DFT results

| compound | space group | case | theory | density of states within about 0.4 eV of the Fermi level [states/eV per atom] |
|---|---|---|---|---|
| Pt4Ag | R-3m | neutral Ag vacancy, 35-atom cell | vdW-DF2 | 1.267 |